1. Si(100)-(2×1):H (one H per dimer atom), reaction Si-H* + SiH4 → Si-SiH3* + H2 (ligand exchange on a hydrogen-ended surface), 1.18 nm² cell: HSE06-D3(BJ)//r²SCAN+rVV10 with a CCSD(T) cluster correction (remark: not checked against measurements) reaction barrier with respect to the adsorbed initial state 2.93 eV, ETS relative to the separated reactants 2.66 eV, reverse activation barrier Ea,r with respect to the adsorbed products 2.84 eV, effective barrier with desorption included (largest climb from any state to a later one along the reaction path) 2.93 eV
2. loss of Cl⁻ from ZrCl(NH2)2 on gas-phase electron attachment to leave neutral Zr(NH2)2: PBE0-D3(BJ)//ωB97X-D3(BJ) (remark: not checked against measurements; a ground state's spin is unsure) thermochemical threshold Eth(0 K) 1.96 eV
3. splitting of a free GeCl(OH)3 molecule into neutral Ge(OH)3 and Cl fragments: ωB97M-V//ωB97X-D3(BJ) (remark: not checked against measurements) bond dissociation energy at 0 K 4.10 eV
4. reaction Ru(acac)2(CO)2(g) + 25/2 O2(g) → Ru(s) + 12 CO2(g) + 7 H2O(g), acac: acetylacetonate: ωB97M-V with measured sublimation enthalpies (remark: this method missed its lab check) 298 K reaction enthalpy -54.04 eV
5. beryllium-doped HfO2 in the polar Pca2_1 phase, Be on 6.25% of cation sites with compensating V_O on 3.12% of O sites, stress-free, one quasi-random Hf30Be2O62 cell, uniform polarization reversal with the polar and spacer layers swapping roles: r²SCAN+rVV10 (remark: another path to the same state is lower) transition-state volume per cation 35.04 Å³, calculated Eg (at the transition state) 4.7 eV
6. the aqueous oxidation of the Si-H bond of Si(OSiH3)(SiH3)2-H (a cluster model of silicon's native oxide) by HO2⁻, 3 further explicit waters, etchant at 1 mol/L, multistep oxidation: LC-ωPBE-D3(BJ)/SMD//B3LYP-D4 (remark: this method missed its lab check) relative Gibbs energy of the pre-reactive complex (25 °C, separated reactants as zero) 21.5 kJ/mol, G_rel of the intermediate (adduct, 25 °C, separated reactants as reference) -0.8 kJ/mol, Gibbs free energy of TS2 (H–O bond formation, Si–H and O–O bond cleavage) relative to the separated reactants at 25 °C 79.9 kJ/mol, Gibbs energy ΔG of the post-reactive complex relative to the reactants at infinite separation (25 °C) -447.1 kJ/mol
7. a free-standing (001) film of 6 cation layers cut from polar orthorhombic (Pca21) HfO2, polar axis c, 1×2 cell, with 1 × (O²⁻ added on the positive face and O²⁻ taken off on the negative face) per 52 Å² cell: one-shot HSE06 on r²SCAN+rVV10 orbitals and geometries (remark: not checked against measurements; the k-mesh can miss a band edge) ionisation potential at the positive polar surface 8.33 eV, E_vac − E_VBM at the negative polar surface 8.85 eV, electron affinity χ of the positively poled surface 2.96 eV, electron affinity (negative polarization face) 3.48 eV, calculated Eg (counting any surface states) 5.4 eV
8. unsupported 8-cation-layer ZrO2 (-101) slab cleaved from the monoclinic P21/c phase, with 1 HF taken up on each face per 35 Å² cell: one-shot HSE06 on r²SCAN+rVV10 orbitals and geometries (remark: not checked against measurements; sensitive to the arrangement of H) shift in bulk-based ionization potential from the bare-slab value (averaged over both surfaces) 0.94 eV
9. a-HfO2/a-SiO2 stack, O atom (bonded to 3 Hf at 2.02 to 2.11 Å; 2.0 Å from the defect's centre; 3.4 Å into the amorphous HfO2 from the interface) at an O vacancy (charge +1; spin moment 1 μB; 2.7 Å into the amorphous HfO2 from the interface) in a stack: PBEsol ΔSCF on HSE06 geometries (remark: atoms' shifts narrowly missed their lab check; one small model of the interface; the mean of any spin-split line; includes a wider rearrangement of the stack) O 1s core-level shift with respect to the mean binding energy in the interior of a-HfO2 without the defect 0.51 eV
10. the gas-phase dissociative electron attachment e⁻ + RhH(PF3)3 → RhH(PF3)2 + PF3⁻: PBE0-D3(BJ)//ωB97X-D3(BJ) (remark: not checked against measurements) thermochemical threshold Eth(0 K) 2.00 eV
11. reaction PH2* → PH* + H* on Ru/Si-terminated CsCl-type RuSi(110): r²SCAN+rVV10//rev-vdW-DF2 (remark: the same calculation in rev-vdW-DF2 missed its lab check) energy barrier for the surface reaction from the adsorbed initial state 0.71 eV
12. clean Si0.5Ge0.5(001)-2×1, band of the Si-Ge stretch of GeH3 bonded to Si (mixed with the motion of the slab's own bonds; one mode per cell) at the reacting site after the step GeH4(g) → GeH3* + H* (at the two atoms of one dimer (bare Si and bare Si)), 2.5 nm² cell: r²SCAN+rVV10 (remark: not checked against measurements; this method's intensities are noisy on Si and Ge, and weak ones by twofold or more; the product may have lower forms) infrared intensity per cell for polarization perpendicular to the surface 0.1 km/mol
13. α-quartz SiO2 [P3221], C on Si's site next to interstitial H, charge 0, spin 1/2, about C1 symmetry, nucleus: O with 1 C at 1.38 Å and 1 Si at 1.65 Å, 1.38 Å from the atom with the most spin: r²SCAN on HSE06 geometries (remark: this charge is never the stable one; in a test radical the isotropic part was over 25% off the all-electron value) ¹⁷O Fermi contact term -19.3 MHz, axial component of the ¹⁷O hyperfine tensor, (A∥ − A_iso)/2 -16.2 MHz
14. an adlayer of Me-amd on Al/Ni-terminated NiAl(110), 0.94 nm² cell, Me-amd: N,N'-dimethylacetamidinate: RPBE//rev-vdW-DF2 (remark: not checked against measurements) average formation energy per adsorbate at a coverage of 1.1 nm⁻², relative to gas-phase CH4, NH3 and H2 5.06 eV, average formation energy per adsorbate at a coverage of 2.1 nm⁻², relative to gas-phase CH4, NH3 and H2 5.21 eV, average formation energy per adsorbate at a coverage of 3.2 nm⁻², relative to gas-phase CH4, NH3 and H2 5.69 eV, average formation energy per adsorbate at a coverage of 4.3 nm⁻², relative to gas-phase CH4, NH3 and H2 6.56 eV
15. low-density a-InGaZnO4 model with ρ = 4.75 g·cm⁻³, O atom (bonded to 1 In and 2 Ga; 2.64 Å from the defect) at an O vacancy holding two H (charge +2; as one H on metal and a hydroxyl; the missing O was bonded to 2 In, 1 Ga and 1 Zn; nearest metals Ga at 1.9 Å, In at 2.2 Å, In at 2.6 Å, Zn at 2.6 Å and Zn at 3.5 Å): r²SCAN (remark: such values missed their lab check; a learned potential made the glass) ¹⁷O quadrupolar coupling constant C_Q -4.71 MHz, EFG asymmetry parameter η 0.65
16. molybdenum hemicarbide (Mo2C) [Pbcn, orthorhombic], Cu impurity, rich limits set by the pure elements or spontaneous vacancies, ignoring other compounds: RPBE on r²SCAN geometries (remark: not checked against measurements) activation energy for interstitial diffusion at equilibrium under Mo-rich conditions, referenced to the most stable site 3.75 eV, activation energy for interstitial diffusion at equilibrium under C-rich conditions, referenced to the most stable site 4.02 eV
17. wurtzite ZnO doped with In (12.5% of cation sites), charge-compensated by cation vacancies (6.25% of cation sites), stress-free, one quasi-random Zn39In6O48 cell, single domain: r²SCAN+rVV10 (remark: not checked against measurements) piezoelectric coefficient e33 1.50 C/m2, piezoelectric coefficient e31 -0.46 C/m2, piezoelectric coefficient e15 -0.40 C/m2, effective e31 of a clamped film -1.35 C/m2
18. atomic H on the Pd(111) surface, 1.7 H atoms/nm², most stable site: r²SCAN+rVV10 on rescaled rev-vdW-DF2 geometries (remark: the same calculation in rev-vdW-DF2 missed its lab check on pure metals) dissociative adsorption energy of gaseous H2 per H atom (negative for exothermic adsorption) -0.69 eV
19. Si-doped monoclinic HfO2 (space group P21/c), 6.25% of cation sites, with the dopants filling adjacent cation planes one after another normal to the b axis of the polar phase, stress-free, Hf30Si2O64 cell: r²SCAN+rVV10 β 99.2 deg, average volume per cation 34.04 Å³
20. the aqueous cleavage of the Si-N bond of Si(NH2)2F-NHSiH3 (a cluster model of silicon nitride) by H3PO4, 3 further explicit waters, etchant at 1 mol/L, associative path: ωB97M-V/SMD//B3LYP-D4 (remark: this method missed its lab check) electronic energy change from the isolated reactants to intermediate 3 (adduct) -145.7 kJ/mol, electronic energy of the fourth transition state relative to the separated reactants (3 H transfers) -131.4 kJ/mol, electronic energy of the fourth intermediate (an adduct) with respect to the isolated reactants -194.2 kJ/mol, electronic energy of the fifth transition state (Si–N bond breaking) relative to the isolated reactants -151.5 kJ/mol, ΔE_elec of the product complex vs. separated reactants -176.6 kJ/mol
21. gas-phase oxidative addition CoCp(CO) + H2O → CoHCp(OH)(CO): transition-state theory with Eckart tunneling on ωB97M-V//ωB97X-D3(BJ) (remark: this method missed its lab check on rates; needs a change of spin, so may be far slower; may be far slower at low pressure) common logarithm of the limiting high-pressure reaction probability per collision via the singlet route at 100 °C -20.7, common logarithm of the limiting high-pressure reaction probability per collision via the singlet route at 200 °C -17.5, common logarithm of the limiting high-pressure reaction probability per collision via the singlet route at 300 °C -15.3, common logarithm of the limiting high-pressure reaction probability per collision via the singlet route at 400 °C -13.8
22. the gas-phase dissociative electron attachment e⁻ + NbCl4 → NbCl3⁻ + Cl: PBE0-D3(BJ)//ωB97X-D3(BJ) (remark: not checked against measurements) thermochemical threshold Eth(0 K) 2.01 eV
23. Se-substitutional F in freestanding ML 1T-PtSe2: HSE (remark: a hybrid suits the metal reservoir poorly; a lower bound, as the guest's own compounds aren't counted; not checked against measurements) energy of formation when neutral, platinum-rich, taking fluorine from F2 gas -1.28 eV, energy of formation when neutral, selenium-rich, taking fluorine from F2 gas -0.50 eV
24. AlI3 adsorbed on Al-terminated Al3Ta(110): detailed balance with unit sticking on rev-vdW-DF2 (remark: this method missed its lab check on binding energies) log10 of the desorption rate constant in s⁻¹ at 200 °C -10.4, log10 of the desorption rate constant in s⁻¹ at 300 °C -5.7, log10 of the desorption rate constant in s⁻¹ at 400 °C -2.4
25. gaseous NC4H8, name: the neutral radical of the pyrrolidino ligand: CCSD(T)//ωB97X-D3(BJ) (remark: not checked against measurements) vertical ionization potential 9.03 eV, adiabatic ionization energy (rearranged cation) 5.22 eV, vertical electron affinity EA_v 0.13 eV, VDE (anion) 0.85 eV
26. YScO3 in its perovskite form, stress-free, space group Pnma: r²SCAN+rVV10 (remark: not checked against measurements) average bond length dav of Y 2.326 Å, minimum Y bond distance d_min 2.220 Å, effective co-ordination number of yttrium 5.9, maximum yttrium offset with respect to its site in the ideal structure 0.38 Å, average bond length dav of Sc 2.094 Å, minimum Sc bond distance d_min 2.075 Å
27. amorphous In-Ga-Zn-O (In:Ga:Zn = 3:1:2), O atom (bonded to 2 In and 1 Ga; 3.34 Å from the defect) at an O vacancy holding one H (charge -1; as H on metal; the missing O was bonded to 2 In and 2 Zn; nearest metals In at 1.3 Å, In at 1.7 Å, In at 2.8 Å, Zn at 3.8 Å and Ga at 3.8 Å): HSE06 on r²SCAN geometries (remark: such values missed their lab check; a learned potential made the glass; metals trap two of the electrons, and in HSE06 such forms are almost never as stable as charge +1) ¹⁷O quadrupolar coupling constant C_Q 5.19 MHz
28. adsorbed CH3CH(CH3)O on Ir(111): rev-vdW-DF2 Bader net charge Q_ads -0.37 e, work function change upon adsorption at one adsorbate per 1.03 nm² -0.94 eV, top harmonic vibrational frequency of the adsorbed species 3019 cm^-1
29. gaseous AsMe, name: methylarsenic: B2GP-PLYP-D3(BJ)//ωB97X-D3(BJ) (remark: not checked against measurements) vertical ionization potential 8.63 eV, vertical electron affinity EA_v 0.58 eV, AEA 0.66 eV, VDE (anion) 0.64 eV
30. nickel (Ni) [Fm-3m, cubic], adsorbed S* on the (111) facet, unreconstructed, with the B step (close-packed, with a triangular microfacet), on the vicinal (332) surface with terraces 11.3 Å wide, one S per 7.3 Å of step, with S at the step, in an fcc hollow, bonded to 2 Ni of the step's edge and 1 Ni of the terrace: GGA-PBEsol vertical distance above the unrelaxed step edge 1.51 Å, lateral offset from the unrelaxed step edge toward the lower terrace -0.65 Å, shortest S-Ni interatomic distance 2.11 Å
31. Mo(110) surface reaction step MoCl5(s) + AlH3(s) → AlH3Cl(s) + MoCl4(s), with (s) denoting an adsorbed surface species: harmonic transition-state theory on rev-vdW-DF2 (remark: this method missed its lab check on barriers; only an estimate, as no saddle converged) log₁₀(k1/s⁻¹), forward step, per site with θ = 1 for each adsorbed reactant, T = 200 °C 7.4, log₁₀(k1/s⁻¹), forward step, per site with θ = 1 for each adsorbed reactant, T = 300 °C 8.3, log₁₀(k1/s⁻¹), forward step, per site with θ = 1 for each adsorbed reactant, T = 400 °C 9.0
32. Si dangling bond (backed by two N and one O) with added Br near the interface of SiO2 on Si3N4, 0.7 Å into the amorphous Si3N4 from interface 2: HSE (remark: one site in one model; shallow levels aren't counted; a lower structure may be missing) Fermi-level-independent charge state in the band gap of amorphous Si3N4 0.00 e